First-principles data

B3LYP-D4/C-PCM with no outer waters run on aqueous [TeF4(H2O)], distorted square pyramidal, singlet finished: shortest Te–F bond distance = 1.927 Å, longest Te–F bond = 2.014 Å, length of the Te–O(aqua) bond = 2.398 Å